Task: estimate the DFT (r2SCAN) result for a (110)-oriented film of MgAuIn (approx. thickness 9 Å, Hg instead of the outermost Au).
Answer: work function Φ 4.18 eV

Q: What does hybrid DFT (HSE06) give for a W₃B₂(101) slab (P4/mbm) (5.6 Å slab)?
A: The DOS near EF (about ±0.2 eV) is 0.373 states/eV per atom.